DFT results

Pd₅CrP in #123, neutral vacancy on the P sublattice, 28-atom cell by vdW-DF2 → density of states within about 0.4 eV of the Fermi level 0.962 states/eV per atom, spin polarisation near the Fermi level 47.69 %, net spin moment of the cell 13.31 μB, largest spin moment on one atom 3.267 μB
ordered Mg₀.₅Zn₁.₅MnSe₃ in #189 by BLYP (remark: doubtful: it includes the strain energy of another functional's geometry) → energy of formation -0.7 eV per atom
Cs2K2HgSb2 in R-3m, (11-20) surface, 6.1 Å film by LDA → theoretical band gap 0.9 eV
hexagonal LaH₃O₃ by r2SCAN → theoretical band gap 4.3 eV
Ni₂Y₃Si₂ in #71, (010) slab, 8.1 Å film by r2SCAN → density of states within about 0.2 eV of the Fermi level 0.872 states/eV per atom
GaPt₆Ba₂As in #166 by PBEsol → lowest optical phonon at the zone centre (negative if imaginary) 40.76 cm⁻¹
TaTiGe in #139, (001) slab, 14.1 Å film by MGGAC → theoretical band gap 0.0 eV
Sb6S2Se3Te4 in P1, neutral Se vacancy (site 2 of 3), 30-atom cell by r2SCAN+D3(BJ) → theoretical widest gap near the Fermi level 0.410 eV, theoretical gap between filled and empty levels 0.410 eV
ordered Na₀.₅Li₀.₅BC in #25 by PET-OMAD-S (machine-learned potential) → volume 9 Å³ per atom
Ga₂HfY₂, thin (100)-oriented layer, about 14 Å thick (on the ordered crystal's own axes), with Al for the outermost Ga by r2SCAN → density of states within about 0.2 eV of the Fermi level 1.007 states/eV per atom
In₃Pd₂PtY₃ in #189, (101̄0) slab, 13.1 Å film by PBEsol → work function 3.5 eV
Al6P5Sb in C2, Ge substituting for Sb, 1 in 4 by PET-OMAD-S (machine-learned potential) → substitution energy 0.9 eV
Hg2SiTe4 in I-42m, (101) surface, 5.6 Å film by r2SCAN+rVV10+SOC → electron affinity 3.8 eV
WTaSi in #62, neutral vacancy on the Si sublattice, 24-atom cell by r2SCAN+SOC → density of states within about 0.4 eV of the Fermi level 0.509 states/eV per atom
WO₂ in #225, (111) slab, 14.1 Å film by vdW-DF3-opt2 → work function 3.8 eV [experiment: WO2 (P21/c): work function = 4.95 eV]
Rh₂MnZr in #123 by r2SCAN (remark: not the ground state) → density of states within about 0.4 eV of the Fermi level 0.289 states/eV per atom, spin polarisation near the Fermi level -37.18 %, largest spin moment on one atom 4.173 μB